Calculated properties

Within r2SCAN, Na2RuTaO6 (space group P21/m) is found to have an enthalpy of formation of -2.14 eV atom⁻¹.
Within r2SCAN, orthorhombic Mg2NbNi2As3 (space group Imm2, No. 44) is found to have an enthalpy of formation of -0.52 eV atom⁻¹.
orthorhombic BaGeSb (space group Cmcm, No. 63) was studied in r²SCAN+rVV10, where its enthalpy of formation equals -0.66 eV atom⁻¹.
Within r2SCAN, rhombohedral YV6Sn4 (space group R-3m, No. 166) (NM calculation) is found to have an enthalpy of formation of -0.24 eV atom⁻¹.
Within r2SCAN, monoclinic VCo3Ni (space group Cm, No. 8) is found to have an enthalpy of formation of -0.04 eV atom⁻¹.
Within r2SCAN, orthorhombic CaMgSi (calcium magnesium silicide) (space group Pnma, No. 62) is found to have an enthalpy of formation of -0.36 eV atom⁻¹.
tetragonal Ca2Zr2Co3Si3 (space group P4/nmm, No. 129) was studied in r2SCAN, where its enthalpy of formation equals -0.60 eV atom⁻¹.
Within r2SCAN, orthorhombic LiFe4Se4 (space group Cmm2, No. 35) is found to have an enthalpy of formation of -0.46 eV atom⁻¹.
Within rev-vdW-DF2, AcOBr (space group P4/nmm) is found to have an enthalpy of formation of -3.13 eV atom⁻¹.
SrCa2PN (space group Pnma) was studied in r2SCAN, where its enthalpy of formation equals -1.16 eV atom⁻¹.
monoclinic LiSbO3 (lithium antimonate) (space group C2/m, No. 12) was studied in HSE06, where its enthalpy of formation equals -1.71 eV atom⁻¹.
orthorhombic SrIrIn4 (space group Pmma, No. 51) was studied in r2SCAN, where its enthalpy of formation equals -0.48 eV atom⁻¹.